Calculated properties

clean TiN(100), B atom (in B2H5; bonded to 4 H and B) of the adsorbed product of the step B2H6 → H* + B2H5* (B2H6 dissociates at its B-H bond), areal coverage of 0.86 per square nanometer; r2SCAN ΔSCF on r2SCAN+rVV10 geometries (remark: not checked against measurements; the product may have lower forms); work-function-corrected B 1s BE shift (adsorbate-free surface Φ added) relative to B bonded to 4 H and B in gas-phase B2H6: -4.36 eV; boron 1s binding energy shift excluding final-state relaxation (measured from B with 4 H and one B as bonded neighbours in B2H6 vapour, aligned to the vacuum level by adding the adsorbate-free work function): -1.40 eV; core-hole relaxation part of the work-function-corrected ΔE_B(B 1s) w.r.t. B attached to 4 H and B in gas-phase B2H6 (adsorbate-free surface's φ added): -2.96 eV
hydroxylated hexagonal La2O3(0001), with 10.0 OH per nm², B atom (in B2H6; bonded to 4 H) of reacted B2H6 (rearranged), coverage 0.83 per nm²; HSE06 ΔSCF on r2SCAN+rVV10 geometries (remark: not checked against measurements; one of several forms of this termination; the surface is metastable, as it has a lower form; other products may be lower; a little less sure, as it converged slowly); chemical shift ΔE_b of the boron 1s binding energy relative to boron bonded to 4 hydrogen atoms and to boron in B2H6 vapour: -4.70 eV
cubic BAs in F-43m, Bi on B's site, charge +2, atom: B with 4 As at 2.05 to 2.08 Å, 3.5 Å from the defect; HSE06 ΔSCF on r2SCAN geometries (remark: such values missed their lab check, which had only other elements; one k-point can split like atoms by about 0.3 eV); B 1s XPS chemical shift relative to the defect-free host: 0.88 eV